Simulation summary

ωB97M-V/C-PCM//B3LYP-D4 gives the aqueous oxidation of the Si-Si bond of SiH2(NH2)-SiH3 (a cluster model of silicon-rich nitride) by H2O2 (3 more waters included explicitly, 1 mol dm⁻³ etchant, oxidation proceeds stepwise) (remark: this method missed its lab check; the change with temperature is unreliable; probably overstates the barrier, as another protonated group would leave first; probably too high, as this functional overestimates saddles with a long O-O bond) a log10 of the Eyring rate per bond in s⁻¹ (80 °C, 1 mol/L of etchant) of 2.1.